Relaxed structures from a DFT study of N on O's site near the interface of SiO2 on Si(001)

They can include metastable forms and reference structures, such as a clean host or a free molecule. Learned potentials proposed many of the starting structures, and made any amorphous part.

A periodic cell (H6NO85Si166, charge +1), relaxed in r2SCAN:
258
Lattice="12.1738 0 0 0 12.1738 0 -0.3008 0.1299 29.8115" pbc="T T T"
O 0.937 8.38 0.017
O 5.951 6.023 0.1
Si 9.35 11.2 0.122
Si 3.063 1.185 0.214
Si 2.397 9.091 0.394
O 10.388 10.015 0.483
Si 4.436 5.561 0.603
Si 7.453 6.577 0.642
Si 11.735 7.619 0.618
Si 7.093 10.516 0.617
Si 5.318 1.873 0.667
Si 11.981 3.67 0.744
Si 9.582 3.209 0.877
O 9.874 0.22 1.064
N 1.949 0.63 1.36
Si 3.48 7.39 1.796
Si 12.132 5.738 1.921
Si 7.18 8.535 1.928
Si 10.866 9.349 1.933
Si 2.218 11.084 1.907
Si 6.056 12.177 1.936
Si 4.718 3.694 2.038
Si 8.412 4.903 1.992
Si 1.08 2.095 2.056
Si 9.61 1.334 2.236
Si 1.749 6.59 3.225
Si 5.304 7.955 3.234
Si 4.159 11.494 3.238
Si 2.864 3.022 3.33
Si 10.255 5.488 3.344
Si 9.005 9.03 3.338
Si 0.423 10.326 3.256
Si 7.754 0.632 3.442
Si 6.615 4.203 3.355
Si 11.487 1.682 3.54
Si 3.543 1.16 4.626
Si 5.961 6.103 4.609
Si 1.101 8.458 4.572
Si 10.854 3.642 4.707
Si 2.338 4.858 4.694
Si 9.643 7.266 4.74
Si 4.756 9.718 4.669
Si 8.408 10.9 4.677
Si 7.169 2.434 4.786
Si 12.065 12.025 4.809
Si 0.505 4.259 6.049
Si 4.178 5.461 6.024
Si 7.78 6.663 6.034
Si 11.489 7.903 6.035
Si 2.909 9.094 5.988
Si 6.584 10.308 6.043
Si 1.751 0.551 6.051
Si 5.322 1.791 6.06
Si 9.033 3.026 6.079
Si 10.199 11.49 6.099
Si 9.632 1.188 7.415
Si 1.119 2.411 7.381
Si 4.755 3.635 7.401
Si 8.402 4.853 7.418
Si 12.079 6.079 7.405
Si 3.549 7.287 7.378
Si 7.194 8.486 7.41
Si 10.846 9.686 7.442
Si 2.337 10.905 7.4
Si 5.971 12.141 7.402
Si 7.798 0.596 8.759
Si 11.466 1.816 8.752
Si 2.932 3.036 8.752
Si 6.578 4.232 8.772
Si 10.245 5.472 8.757
Si 1.733 6.676 8.755
Si 5.37 7.883 8.767
Si 9.017 9.078 8.793
Si 0.504 10.341 8.769
Si 4.15 11.525 8.762
Si 3.54 1.205 10.102
Si 7.21 2.421 10.13
Si 10.874 3.651 10.117
Si 2.351 4.857 10.125
Si 5.969 6.052 10.146
Si 1.106 8.5 10.102
Si 4.77 9.715 10.12
Si 8.417 10.948 10.111
Si -0.096 12.184 10.121
Si 9.62 7.252 10.155
Si 2.93 9.098 11.448
Si 1.722 0.626 11.489
Si 5.368 1.811 11.456
Si 9.042 3.067 11.479
Si 0.543 4.242 11.483
Si 4.149 5.459 11.53
Si 7.795 6.639 11.524
Si 11.463 7.885 11.472
Si 6.591 10.355 11.47
Si 10.242 11.586 11.463
Si 9.67 1.264 12.827
Si -0.05 6.066 12.827
Si 7.172 8.514 12.8
Si 10.819 9.732 12.779
Si 2.314 10.926 12.771
Si 5.979 12.188 12.831
Si 1.166 2.451 12.901
Si 4.791 3.606 12.859
Si 8.43 4.831 12.932
Si 3.515 7.315 12.864
Si 8.976 9.166 14.128
Si 0.485 10.301 14.102
Si 4.122 11.522 14.132
Si 7.816 0.721 14.156
Si 11.479 1.879 14.229
Si 10.338 5.483 14.203
Si 5.355 7.951 14.177
Si 3.032 2.987 14.291
Si 6.562 4.202 14.288
Si 1.722 6.671 14.262
Si 8.358 11.043 15.433
Si -0.11 12.133 15.437
Si 5.966 6.141 15.505
Si 9.707 7.376 15.452
Si 3.576 1.077 15.623
Si 2.503 4.87 15.608
Si 1.037 8.524 15.569
Si 4.758 9.76 15.558
Si 7.149 2.371 15.741
Si 10.915 3.694 15.66
Si 7.931 6.571 16.672
Si 10.261 11.42 16.73
Si 1.769 0.092 16.825
Si 2.814 9.338 16.829
Si 6.43 10.913 16.771
Si 8.877 3.533 16.905
Si 0.686 4.319 16.937
Si 11.237 8.446 16.898
Si 5.537 1.037 16.969
Si 4.298 5.557 17.035
O 8.271 5.041 17.147
O 10.71 9.938 17.266
O 2.307 10.805 17.336
O 0.433 5.784 17.608
H 4.787 4.336 17.742
H 10.008 0.135 17.895
O 7.834 7.605 17.932
O 1.286 0.766 18.226
O 1.047 3.35 18.202
O 3.051 8.411 18.173
O 6.887 10.156 18.168
O 9.211 3.083 18.448
O 11.343 7.832 18.408
Si 4.137 7.299 18.663
Si 11.72 6.332 18.842
Si 7.023 8.678 18.82
O 10.392 5.434 18.945
O 5.525 8.088 18.971
Si 1.611 2.104 19.057
Si 4.641 1.371 19.161
O 3.226 2.211 19.232
Si 9.676 4.143 19.595
O 4.367 12.041 19.753
O 5.691 2.159 20.119
O 3.71 6.729 20.147
O 0.397 6.316 20.196
O 7.835 8.844 20.207
O 8.423 4.687 20.433
O 0.824 2.008 20.47
O 10.766 3.416 20.504
H 2.138 11.073 20.525
O 6.09 5.796 20.8
Si 3.468 11.45 20.992
O 8.078 1.542 21.078
H 2.405 7.995 21.06
O 8.722 11.193 21.127
O 10.645 0.879 21.172
Si 11.571 2.22 21.198
Si 4.714 6.406 21.399
Si 6.603 2.078 21.452
Si 7.284 4.977 21.515
Si 8.119 9.743 21.521
Si 9.149 0.476 21.66
Si 0.541 6.978 21.658
O 1.703 8.095 21.712
O 4.192 10.169 21.664
O 3.36 0.46 22.101
O 6.729 3.564 22.083
O 11.324 7.682 22.07
O 5.041 7.766 22.2
O 4.038 5.279 22.338
O 6.715 9.878 22.298
O 9.188 9.073 22.512
O 5.904 1.105 22.551
Si 5.223 9.331 22.567
O 11.808 2.699 22.729
O 0.823 5.738 22.662
O 7.793 5.876 22.766
Si 4.385 1.17 23.122
O 3.96 2.719 23.217
O 10.017 4.646 23.177
Si 10.389 8.289 23.22
O 9.065 0.558 23.283
Si 3.912 4.274 23.599
Si 11.026 3.573 23.842
Si 8.982 5.697 23.847
O 9.738 7.097 24.121
Si 1.112 5.36 24.193
O 11.276 9.23 24.21
O 4.972 9.538 24.166
O 2.49 4.544 24.309
O 4.321 0.37 24.54
O 11.352 0.361 24.499
Si 9.873 1.002 24.6
O 10.097 2.597 24.741
O -0.065 4.377 24.74
O 5.074 4.589 24.694
O 1.729 12.035 24.914
O 1.19 6.72 25.056
O 4.847 7.163 25.086
O 8.43 5.112 25.244
Si 5.429 8.628 25.425
Si 3.152 0.182 25.63
O 7.053 8.584 25.589
Si 0.281 12.223 25.614
Si 5.007 5.745 25.822
Si 11.179 9.466 25.817
O 9.116 0.49 25.918
O 9.592 9.512 26.102
O -0.223 10.829 26.298
O 3.044 1.635 26.375
O 2.232 8.722 26.439
Si 1.14 7.521 26.453
O 0.467 1.349 26.638
O 11.862 8.222 26.614
Si 8.079 9.31 26.613
Si 7.78 5.106 26.711
O 6.346 5.844 26.708
O 3.747 5.485 26.773
O 4.783 9.11 26.845
O 7.459 10.792 26.831
O 3.32 11.208 26.768
Si 1.762 2.191 27.183
O 7.434 3.602 27.187
Si 3.299 9.645 27.231
Si 8.299 12.124 27.18
O 1.757 3.808 27.275
O 1.451 6.432 27.633
O 7.258 1.058 27.711
Si 2.505 5.194 27.731
O 8.775 5.876 27.735
O 8.18 8.477 27.997
Si 7.294 2.526 28.368
O 9.314 11.749 28.388
O 1.956 1.736 28.736
Si 8.741 7.151 28.761
O 2.942 9.551 28.823
H -0.063 4.012 29.148
O 5.898 2.606 29.227
O 3.128 5.126 29.232
H 6.003 10.437 29.185
O 8.574 2.741 29.321
O 10.267 7.405 29.307

A periodic cell (H6NO85Si166, charge +2, net moment 1 μB), relaxed in r2SCAN:
258
Lattice="12.1738 0 0 0 12.1738 0 -0.3008 0.1299 29.8115" pbc="T T T"
O 0.968 8.322 0.013
O 5.973 6.078 0.101
Si 9.38 11.242 0.095
N 3.832 1.409 0.269
Si 2.456 8.96 0.38
Si 2.273 0.951 0.464
O 10.414 10.059 0.48
Si 5.336 1.945 0.621
Si 4.487 5.553 0.605
Si 7.469 6.626 0.648
Si 11.729 7.661 0.62
Si 7.123 10.592 0.608
Si 11.93 3.901 0.725
Si 9.587 3.279 0.872
O 9.908 0.281 1.02
Si 2.31 10.993 1.709
Si 3.526 7.347 1.838
Si 6.128 0.094 1.933
Si 7.203 8.603 1.917
Si 10.902 9.417 1.926
Si 1.098 2.43 1.981
Si 8.422 4.959 2.01
Si 12.118 5.858 2.001
Si 4.828 3.749 2.077
Si 9.667 1.385 2.203
Si 4.18 11.576 3.121
Si 5.337 8.013 3.232
Si 0.51 10.399 3.166
Si 2.937 3.116 3.292
Si 1.775 6.639 3.258
Si 9.035 9.082 3.326
Si 7.818 0.684 3.433
Si 6.662 4.279 3.401
Si 10.249 5.542 3.38
Si 11.568 1.778 3.462
Si 3.561 1.212 4.575
Si 5.994 6.175 4.642
Si 1.131 8.544 4.562
Si 4.755 9.811 4.622
Si 10.872 3.678 4.71
Si 2.365 4.9 4.718
Si 8.45 10.95 4.676
Si 12.121 12.098 4.729
Si 7.219 2.476 4.792
Si 9.651 7.333 4.758
Si 1.78 0.603 6.015
Si 5.344 1.834 6.024
Si 0.526 4.298 6.048
Si 4.206 5.516 6.032
Si 11.519 7.963 6.02
Si 2.938 9.16 5.973
Si 6.595 10.368 6.008
Si 9.066 3.071 6.092
Si 7.804 6.727 6.06
Si 10.259 11.55 6.055
Si 9.669 1.224 7.408
Si 1.143 2.446 7.373
Si 4.78 3.671 7.388
Si 8.429 4.901 7.425
Si -0.071 6.132 7.395
Si 3.57 7.348 7.373
Si 7.202 8.555 7.408
Si 10.879 9.747 7.425
Si 2.36 10.964 7.387
Si 5.99 12.193 7.384
Si 7.821 0.634 8.742
Si 11.494 1.854 8.749
Si 2.96 3.072 8.743
Si 1.758 6.723 8.748
Si 6.604 4.269 8.767
Si 10.276 5.516 8.755
Si 5.389 7.931 8.769
Si 9.038 9.139 8.775
Si 0.528 10.39 8.761
Si 4.171 11.572 8.752
Si -0.076 0.049 10.121
Si 3.562 1.242 10.1
Si 7.232 2.455 10.121
Si 10.899 3.688 10.113
Si 2.373 4.895 10.112
Si 5.987 6.09 10.137
Si 9.636 7.301 10.136
Si 1.127 8.544 10.092
Si 4.783 9.761 10.117
Si 8.432 10.992 10.104
Si 1.741 0.659 11.489
Si 5.391 1.843 11.455
Si 9.065 3.098 11.472
Si 0.573 4.273 11.48
Si 4.174 5.49 11.528
Si 7.819 6.674 11.519
Si 11.479 7.923 11.462
Si 2.943 9.134 11.453
Si 6.604 10.393 11.471
Si 10.252 11.627 11.46
Si 9.678 1.295 12.831
Si -0.029 6.101 12.81
Si 7.183 8.545 12.791
Si 10.828 9.766 12.762
Si 2.329 10.959 12.775
Si 5.993 12.221 12.836
Si 1.188 2.48 12.901
Si 4.807 3.634 12.859
Si 8.447 4.858 12.922
Si 3.534 7.341 12.856
Si 8.989 9.201 14.134
Si 0.485 10.328 14.106
Si 4.131 11.552 14.146
Si 7.823 0.746 14.171
Si 11.495 1.904 14.219
Si 10.364 5.504 14.203
Si 5.374 7.976 14.189
Si 3.053 3.009 14.303
Si 6.587 4.218 14.296
Si 1.74 6.687 14.27
Si 9.726 7.402 15.429
Si 8.36 11.064 15.446
Si -0.11 12.157 15.432
Si 5.978 6.155 15.499
Si 3.591 1.099 15.645
Si 2.518 4.888 15.619
Si 1.041 8.541 15.554
Si 4.767 9.784 15.56
Si 10.934 3.709 15.651
Si 7.149 2.386 15.766
Si 7.951 6.592 16.683
Si 10.267 11.448 16.746
Si 1.766 0.109 16.829
Si 2.817 9.352 16.849
Si 6.433 10.935 16.807
Si 8.897 3.548 16.908
Si 11.241 8.467 16.923
Si 5.534 1.053 17.031
Si 0.689 4.331 16.956
Si 4.318 5.57 17.049
O 8.3 5.064 17.131
O 10.73 9.964 17.265
O 2.306 10.82 17.334
O 0.403 5.799 17.596
H 4.808 4.336 17.733
H 10.019 0.156 17.915
O 7.85 7.631 17.926
O 1.252 0.78 18.212
O 1.039 3.365 18.218
O 3.057 8.413 18.173
O 6.895 10.164 18.188
O 9.244 3.098 18.438
O 11.338 7.844 18.418
Si 4.142 7.302 18.683
Si 7.03 8.682 18.841
Si 11.719 6.341 18.861
O 10.382 5.459 18.981
O 5.533 8.088 18.957
Si 1.581 2.101 19.074
Si 4.602 1.353 19.238
O 3.193 2.197 19.242
Si 9.678 4.147 19.613
O 4.322 12.022 19.812
O 5.616 2.151 20.212
O 0.442 6.328 20.178
O 3.713 6.724 20.152
O 7.832 8.816 20.226
O 8.394 4.646 20.422
O 0.79 1.979 20.474
O 10.774 3.422 20.509
H 2.136 11.005 20.6
O 6.06 5.723 20.789
O 10.586 0.878 21.141
O 8 1.492 21.069
H 2.432 7.964 21.124
O 8.7 11.161 21.109
Si 3.465 11.386 21.069
Si 11.537 2.197 21.207
Si 4.705 6.356 21.411
Si 6.556 2.046 21.53
Si 7.269 4.939 21.522
Si 8.126 9.714 21.547
Si 9.1 0.451 21.645
Si 0.552 6.941 21.672
O 4.219 10.093 21.68
O 1.733 8.035 21.781
O 11.331 7.658 22.037
O 6.735 3.536 22.133
O 3.358 0.35 22.216
O 5.074 7.702 22.21
O 3.998 5.246 22.338
O 6.731 9.826 22.34
O 9.22 9.063 22.515
O 5.869 1.086 22.649
O 0.777 5.669 22.643
Si 5.243 9.261 22.603
O 11.777 2.653 22.737
O 7.788 5.874 22.738
Si 4.341 1.143 23.22
O 3.893 2.688 23.163
O 9.967 4.58 23.186
Si 10.413 8.252 23.213
O 9.005 0.536 23.259
Si 3.866 4.23 23.593
Si 8.963 5.674 23.834
Si 10.988 3.519 23.857
O 9.756 7.053 24.09
Si 1.067 5.304 24.183
O 11.313 9.156 24.217
O 4.98 9.427 24.201
O 2.446 4.496 24.303
O 11.286 0.239 24.431
Si 9.838 0.938 24.576
O 4.246 0.472 24.698
O 10.075 2.527 24.744
O -0.109 4.333 24.747
O 5.037 4.501 24.687
O 1.135 6.671 25.028
O 1.695 12.003 24.951
O 4.813 7.044 25.144
O 8.378 5.145 25.235
Si 5.435 8.501 25.456
O 7.062 8.485 25.608
Si 0.211 12.171 25.578
Si 3.076 0.115 25.761
Si 11.185 9.392 25.823
O 9.067 0.441 25.886
Si 4.945 5.608 25.865
O 9.589 9.434 26.074
O -0.249 10.77 26.29
O 0.29 1.342 26.523
Si 1.111 7.385 26.471
O 2.26 8.526 26.501
O 11.862 8.152 26.64
Si 8.079 9.268 26.604
O 2.881 1.394 26.746
Si 7.761 5.074 26.712
O 3.307 11.013 26.725
O 3.671 5.253 26.776
O 6.277 5.71 26.767
O 7.456 10.75 26.818
O 4.819 8.975 26.885
O 7.529 3.538 27.137
Si 3.323 9.488 27.239
Si 8.29 12.088 27.172
Si 1.518 1.94 27.439
O 1.72 3.561 27.609
O 1.373 6.221 27.594
O 8.739 5.876 27.738
O 7.295 1.029 27.774
Si 2.457 5.01 27.797
O 8.191 8.484 28.018
O 9.344 11.715 28.349
Si 7.361 2.526 28.37
Si 8.743 7.15 28.761
O 3.015 9.394 28.84
O 1.163 1.238 28.869
H -0.12 4.272 29.138
H 6.02 10.501 29.189
O 6.006 2.691 29.257
O 8.66 2.795 29.297
O 3.137 5.166 29.276
O 10.271 7.397 29.323

A periodic cell (H6NO85Si166, charge +3), relaxed in r2SCAN:
258
Lattice="12.1738 0 0 0 12.1738 0 -0.3008 0.1299 29.8115" pbc="T T T"
O 0.968 8.32 0.012
O 5.974 6.075 0.1
Si 9.381 11.241 0.091
N 3.833 1.402 0.303
Si 2.457 8.958 0.371
Si 2.27 0.946 0.461
O 10.408 10.051 0.476
Si 5.341 1.95 0.618
Si 4.486 5.553 0.597
Si 7.471 6.625 0.64
Si 11.729 7.657 0.612
Si 7.122 10.591 0.599
Si 11.928 3.898 0.714
Si 9.586 3.275 0.864
O 9.912 0.268 1.03
Si 2.31 10.989 1.711
Si 3.527 7.346 1.835
Si 6.128 0.092 1.929
Si 7.202 8.602 1.909
Si 10.899 9.412 1.92
Si 1.094 2.431 1.981
Si 8.424 4.957 2.004
Si 12.119 5.853 1.996
Si 4.827 3.752 2.077
Si 9.667 1.383 2.2
Si 4.179 11.576 3.12
Si 5.338 8.013 3.227
Si 0.506 10.394 3.163
Si 2.937 3.113 3.29
Si 1.775 6.637 3.252
Si 9.031 9.08 3.32
Si 7.816 0.686 3.432
Si 6.665 4.28 3.397
Si 10.25 5.54 3.375
Si 11.567 1.778 3.464
Si 3.56 1.211 4.572
Si 5.994 6.175 4.636
Si 1.13 8.54 4.555
Si 4.754 9.809 4.616
Si 10.871 3.677 4.708
Si 2.365 4.898 4.712
Si 8.447 10.948 4.668
Si 12.119 12.094 4.725
Si 7.217 2.477 4.789
Si 9.65 7.332 4.751
Si 1.776 0.602 6.014
Si 5.343 1.834 6.023
Si 0.529 4.297 6.047
Si 4.208 5.515 6.027
Si 11.517 7.962 6.015
Si 2.935 9.158 5.968
Si 6.589 10.368 6.005
Si 9.067 3.071 6.09
Si 7.805 6.727 6.055
Si 10.253 11.55 6.051
Si 9.667 1.222 7.404
Si 1.141 2.443 7.37
Si 4.779 3.671 7.384
Si 8.428 4.901 7.419
Si -0.073 6.131 7.387
Si 3.571 7.347 7.363
Si 7.201 8.556 7.399
Si 10.876 9.746 7.418
Si 2.359 10.961 7.381
Si 5.989 12.192 7.38
Si 7.816 0.634 8.74
Si 11.492 1.854 8.747
Si 2.962 3.072 8.741
Si 1.76 6.723 8.742
Si 4.165 11.573 8.75
Si 6.608 4.269 8.763
Si 10.28 5.515 8.751
Si 5.386 7.932 8.767
Si 9.031 9.141 8.771
Si 0.52 10.391 8.757
Si -0.08 0.049 10.118
Si 3.559 1.24 10.099
Si 7.232 2.455 10.119
Si 10.899 3.688 10.11
Si 2.373 4.894 10.105
Si 5.987 6.09 10.128
Si 9.634 7.302 10.125
Si 1.126 8.543 10.082
Si 4.782 9.762 10.111
Si 8.429 10.994 10.099
Si 1.735 0.66 11.487
Si 5.391 1.844 11.453
Si 9.068 3.097 11.47
Si 0.578 4.273 11.481
Si 4.18 5.489 11.527
Si 7.821 6.675 11.52
Si 11.475 7.924 11.46
Si 2.935 9.135 11.454
Si 6.596 10.395 11.472
Si 10.243 11.63 11.459
Si 9.676 1.296 12.833
Si -0.025 6.105 12.802
Si 3.536 7.34 12.846
Si 7.18 8.546 12.783
Si 10.825 9.769 12.753
Si 2.325 10.961 12.774
Si 5.99 12.224 12.837
Si 1.189 2.479 12.903
Si 4.807 3.633 12.858
Si 8.449 4.857 12.917
Si 8.986 9.206 14.139
Si 0.473 10.332 14.112
Si 4.122 11.554 14.148
Si 7.82 0.747 14.172
Si 11.494 1.905 14.221
Si 10.371 5.502 14.21
Si 5.373 7.979 14.197
Si 3.057 3.009 14.308
Si 6.594 4.216 14.3
Si 1.741 6.686 14.277
Si 9.729 7.404 15.419
Si 8.354 11.065 15.448
Si -0.116 12.161 15.44
Si 5.977 6.152 15.493
Si 1.036 8.541 15.546
Si 2.527 4.89 15.623
Si 4.762 9.789 15.558
Si 3.591 1.099 15.651
Si 10.94 3.709 15.655
Si 7.149 2.384 15.771
Si 7.955 6.595 16.694
Si 1.763 0.113 16.837
Si 6.428 10.942 16.819
Si 10.259 11.453 16.758
Si 8.9 3.548 16.916
Si 11.235 8.47 16.94
Si 2.811 9.353 16.861
Si 5.532 1.056 17.044
Si 0.695 4.337 16.969
O 8.304 5.067 17.124
Si 4.327 5.571 17.061
O 10.727 9.966 17.266
O 2.298 10.819 17.337
O 0.403 5.808 17.596
H 4.816 4.331 17.732
H 10.008 0.156 17.929
O 7.848 7.638 17.925
O 1.249 0.789 18.215
O 1.043 3.371 18.226
O 3.055 8.407 18.173
O 6.896 10.168 18.19
O 9.242 3.099 18.442
O 11.332 7.843 18.426
Si 4.144 7.303 18.696
Si 11.72 6.338 18.87
Si 7.031 8.688 18.851
O 10.385 5.453 18.975
O 5.533 8.095 18.953
Si 1.583 2.105 19.085
O 3.195 2.202 19.241
Si 4.6 1.352 19.254
Si 9.68 4.146 19.622
O 4.315 12.019 19.81
O 5.618 2.15 20.217
O 0.445 6.328 20.182
O 3.715 6.723 20.159
O 7.837 8.817 20.228
O 8.395 4.65 20.421
O 0.794 1.98 20.482
O 10.781 3.422 20.509
H 2.132 11.004 20.607
O 6.061 5.722 20.789
O 10.588 0.879 21.14
O 8.004 1.493 21.067
H 2.439 7.964 21.139
O 8.702 11.162 21.108
Si 3.462 11.383 21.076
Si 11.539 2.197 21.216
Si 4.709 6.354 21.421
Si 6.562 2.046 21.536
Si 7.271 4.941 21.526
Si 9.103 0.452 21.646
Si 8.129 9.718 21.553
Si 0.554 6.943 21.679
O 4.22 10.088 21.678
O 1.73 8.041 21.783
O 11.33 7.657 22.036
O 6.74 3.537 22.135
O 3.365 0.349 22.218
O 5.078 7.701 22.212
O 3.999 5.244 22.343
O 6.73 9.828 22.338
O 9.223 9.065 22.519
O 0.782 5.669 22.646
Si 5.244 9.261 22.606
O 5.875 1.085 22.653
O 11.777 2.653 22.743
O 7.791 5.879 22.736
Si 4.347 1.143 23.225
O 3.897 2.687 23.164
O 9.967 4.581 23.186
Si 10.415 8.253 23.216
O 9.006 0.539 23.259
Si 3.867 4.227 23.598
Si 8.965 5.676 23.834
Si 10.987 3.521 23.863
O 9.758 7.054 24.093
Si 1.069 5.303 24.186
O 11.318 9.155 24.217
O 4.981 9.428 24.203
O 2.446 4.492 24.308
O 11.286 0.24 24.432
Si 9.838 0.94 24.578
O 4.25 0.47 24.701
O 10.074 2.529 24.748
O 5.038 4.499 24.692
O -0.11 4.336 24.75
O 1.139 6.67 25.03
O 1.697 12.006 24.951
O 4.817 7.043 25.143
O 8.376 5.145 25.232
Si 5.438 8.501 25.456
O 7.065 8.484 25.606
Si 0.213 12.171 25.577
Si 3.079 0.115 25.762
Si 11.189 9.394 25.823
O 9.064 0.442 25.885
Si 4.947 5.609 25.866
O 9.592 9.437 26.073
O -0.246 10.771 26.291
O 0.29 1.343 26.523
Si 1.112 7.386 26.472
O 2.261 8.526 26.504
O 11.863 8.153 26.642
Si 8.082 9.266 26.6
O 2.884 1.396 26.747
Si 7.76 5.071 26.708
O 3.308 11.015 26.728
O 3.672 5.258 26.779
O 6.278 5.708 26.771
O 7.457 10.746 26.823
O 4.822 8.975 26.885
O 7.53 3.533 27.132
Si 3.326 9.489 27.235
Si 8.288 12.087 27.17
Si 1.519 1.943 27.431
O 1.72 3.563 27.608
O 1.373 6.224 27.598
O 8.741 5.867 27.738
O 7.287 1.024 27.774
Si 2.455 5.012 27.794
O 8.195 8.48 28.015
O 9.344 11.722 28.35
Si 7.357 2.522 28.361
Si 8.746 7.145 28.752
O 3.02 9.395 28.84
O 1.17 1.242 28.867
H -0.114 4.267 29.131
O 6.001 2.693 29.25
H 6.014 10.502 29.184
O 8.652 2.785 29.297
O 3.134 5.161 29.277
O 10.272 7.389 29.321
